| formula | symmetry | method | result |
|---|---|---|---|
| MgGeIrO₆ | P3̄1c, trigonal | r²SCAN | asymptotic Curie temperature -532 K |
| Y₂ZrIr₂ | Immm, orthorhombic | r²SCAN | ε′(633 nm) -1.4; imaginary dielectric function ε2(633 nm) 21 |